According to HSE06 on r2SCAN geometries, an In atom (neighbours O at 2.06, 2.12, 2.15 and 2.16 Å; nearest metal Zn at 2.82 Å; 2.1 Å from the defect) at an O vacancy with one H 3.0 Å away (charge 0; as H on metal; the missing O was bonded to 1 In, 1 Ga and 1 Zn; the metals nearest to the vacant site are Zn at 1.7 Å, In at 2.1 Å, Ga at 2.5 Å, Zn at 3.2 Å and Zn at 3.5 Å) in a-InGaZnO4 obtained at a quenching rate of 270 K ps⁻¹ (remark: a learned potential made the glass; this form is never the stable one in HSE06) has a s-orbital spin population in the atom's PAW sphere of 0.044 electrons, an atomic p spin population (PAW sphere) of 0.046 electrons and a d-orbital spin population in the atom's PAW sphere of 0.024 electrons.

According to r²SCAN, a Ga atom (neighbours O at 1.82, 1.84 and 1.85 Å; nearest metal In at 2.96 Å; 2.19 Å from the defect) at an O vacancy with one H 4.0 Å away (charge 0; as H on metal; the missing O was bonded to 2 In and 2 Ga; the metals nearest to the vacant site are In at 1.7 Å, Zn at 1.8 Å, Ga at 2.2 Å, Ga at 3.2 Å and Ga at 3.6 Å) in amorphous indium gallium zinc oxide with an atomic ratio of In:Ga:Zn = 2:3:1 (remark: a learned potential made the glass; it may ionize in a larger cell; this form is never the stable one in HSE06) has a s-orbital spin population in the atom's PAW sphere of 0.033 electrons, an atomic p spin population (PAW sphere) of 0.052 electrons and a d-orbital spin population in the atom's PAW sphere of 0.019 electrons.